Computed values

We ran HISS on missing O atom with F added, near the boundary of amorphous ZrO₂ on amorphous Al₂O₃ (1.8 Å into the amorphous ZrO2 from interface 1) (remark: one site in one model; not checked against measurements) and found that its binding energy (positive if bound) relative to a free F atom (charge +1 before and after) is 6.57 eV and its binding energy (positive if bound) relative to a free F atom (Fermi level at the CBM of amorphous ZrO2) is 6.00 eV. When the elementary step CH₃OH* → CH₂OH* + H* on the Ru(10-15) surface precovered by 1.2 chd nm⁻² (1.69 nm² cell, chd: 1,3-cyclohexadiene) is calculated with harmonic transition-state theory on rev-vdW-DF2 (remark: this method missed its lab check on clean surfaces' barriers; any barrier to entering the layer is left out), the log10 of the reaction probability per collision from the gas (300 °C, if the layer doesn't block it) is -0.7. When the etch step (*Ge)GeBr3 + Br(g) → *Ge• + GeBr4(g) (Br• breaking the last Ge-Ge back bond; once the site has reacted with 2 HBr) on Ge(111) with one H on each top Ge atom (1.25 nm² cell) is calculated with r2SCAN+rVV10 (remark: not checked against measurements; its electronic state is in doubt), the desorption energy of the gaseous product is 0.43 eV. When a C atom (in C5H12CuNO; bonded to H, O and 2 C) of the adsorbed product of the step O-H* + Cu(dmap)2 → O-Cu(dmap)* + Hdmap (dmap = 1-dimethylamino-2-propoxo) on α-cristobalite SiO2(101) with 4.9 single silanols per nm² (coverage 0.61 per nm²) is calculated with HSE06 ΔSCF on r2SCAN+rVV10 geometries (remark: not checked against measurements; the product may have lower forms), the core-level C 1s binding-energy shift (relative to C bonded to 4 H in gaseous CH4) is 1.58 eV. We ran ωB97M-V/SMD//B3LYP-D4 with 12 explicit outer waters and a learned potential's vibrations on the aqueous conversion of [Ti(C6H4O2)(H2O)4]⁺ (octahedral, doublet, ligand bound by 2 phenolic O) to [Ti(C6H5O2)(OH)(H2O)4]⁺ (octahedral, doublet, ligand bound by 1 phenolic O, protonated at phenolic O) (balanced by liquid water; ligand, in any protonation state: catecholate) (remark: not checked against measurements; unsure by about 10 kJ/mol) and found that its standard Gibbs energy change at 25 °C is 30.0 kJ/mol. When the point defect Cr_C in 3C-SiC (charge +2, 2 unpaired electrons, Cr relaxed off the site, like an interstitial beside a vacancy, no free-carrier scattering, 1e20 defects/cm³) is calculated with HSE06 (partly with r2SCAN force constants) + T-matrix and Boltzmann transport (remark: the same calculation in r2SCAN missed its lab check on dopants that give free carriers; the defect's scattering is probably a little low; leaves out scattering by the defect's spin or reorientation; may not be converged in the phonon mesh; from a small supercell, whose images affect the defect strongly; the force constants are rough), the reduction of the lattice thermal conductivity at 300 K is 71 % and the added thermal resistivity at 300 K is 4.4 m K/kW. We ran rev-vdW-DF2 on an ordered monolayer of the thiol C11H24OS (R-SH → RS* + ½ H2, R = 11-hydroxyundecyl) on pristine (111) facet of Pt (5 molecules per nm², 1 per cell) and found that its number of gauche bonds in the tails is 0 per cell, its mean number of bonds to the surface is 2 per molecule and its mean bond length from the molecule's S to the surface's Pt is 2.33 Å. When Ca_Ga-Al_Ga in GaN (gallium nitride) (charge 0, spin 1/2, about C1 symmetry, nucleus: Ca with 4 N at 2.20 to 2.26 Å, part of the defect, 2.26 Å from the atom with the most spin) is calculated with DD-PBE0 on HSE06 geometries (remark: the isotropic part lacks core polarization), the isotropic ⁴³Ca hyperfine coupling a is -5.84 MHz and the axial ⁴³Ca hyperfine coupling b (A∥ = a + 2b) is -6.91 MHz. When the reaction Cu* + CF3COOH(g) → Cu(CF3COO)* + H* (on O) at a top Cu atom (originally bonded to 1 O) on bare Cu2O(111) (1.24 nm² cell) is calculated with HSE06-D3(BJ)//r2SCAN+rVV10 (remark: not checked against measurements), the reaction energy of the ligand's uptake is -1.84 eV. When GaN in the NaCl (B1) structure containing 6.25% zinc and 2.08% tungsten on the metal sites (stress-free, one quasi-random Ga44Zn3WN48 cell) is calculated with LDA (remark: not checked against measurements), the lattice constant a is 4.195 Å. When Sb_Si-Al_Si in Si (in its lowest form at each charge) is calculated with DD-r2SCAN, the relaxation volume (charge 0) is 16.3 Å³, the slope of the formation energy with tensile biaxial strain in the (001) plane (charge 0) is -127 meV/%, the slope of the formation energy with tensile strain under uniaxial stress along [110] (charge 0, minimum over orientations) is -63 meV/% and the slope of the formation energy with tensile strain under uniaxial stress along [110] (charge 0, maximum over orientations) is -56 meV/%. When Y_Hf-W_Hf in monoclinic HfO₂ (charge -1, spin 1, about C1 symmetry, nucleus: W with 7 O at 1.99 to 2.19 Å, part of the defect and with the most spin) is calculated with HSE06 (remark: transition-metal guests' couplings missed their lab check; the orbital term is left out, and may be large; the isotropic part lacks core polarization; in a test radical the isotropic part was over 25% off the all-electron value), the axial ¹⁸³W hyperfine coupling b (A∥ = a + 2b) is 10.0 MHz. When the reaction Ir(hfac)(CO)2* → Ir(CO)2* + hfac* on Ir(111) precovered with 1.2 hfac per nm² (1.61 nm² cell, hfac: hexafluoroacetylacetonate) is calculated with r2SCAN+rVV10//rev-vdW-DF2 (remark: the same calculation in rev-vdW-DF2 missed its lab check on clean surfaces' barriers; the barrier may be too high, as the path starts above the reactants' lowest state; DFT didn't follow the whole path), the activation barrier from the adsorbed reactant is 1.02 eV and the energy of the transition state relative to the gas-phase reactant is -2.49 eV. We ran LAK + Landauer transport on Co substituting for Si at the (131) twin boundary in C54 TiSi2 (2.74 solute atoms per nm², with a the shortest axis and c the longest) (remark: the same calculation in r2SCAN missed its lab check on pure metals' clean boundaries; may not be converged) and found that its specific resistance added to the clean boundary's is 0.1 fΩ m², its specific resistance is 2.01 fΩ m², its mean electron reflection probability is 55.8 % and its Landauer conductance per area is 0.2776 ×10¹⁵ S/m². When a Ga atom (bonded to 5 O at 1.85 to 2.03 Å) (the lower in coupling of 2 such) in amorphous phase of InGaZnO₄ (3 K/ps quench) (defect-free, quenched sample 6) is calculated with HSE06 on r2SCAN geometries (remark: such values missed their lab check; a learned potential made the glass), the quadrupole coupling C_Q of ⁷¹Ga is -17.9 MHz. When Hf_Zr-Ga_Zr in monoclinic ZrO₂ (charge 0, spin 1/2, about C1 symmetry, nucleus: Hf with 7 O at 2.04 to 2.27 Å, part of the defect, 5.76 Å from the atom with the most spin) is calculated with HSE06 (remark: a lower, rearranged state exists; the isotropic part lacks core polarization), the principal ¹⁷⁷Hf hyperfine value (smallest in size) is -0.01 MHz, the principal ¹⁷⁷Hf hyperfine value (middle in size) is -0.04 MHz and the principal ¹⁷⁷Hf hyperfine value (largest in size) is -0.06 MHz.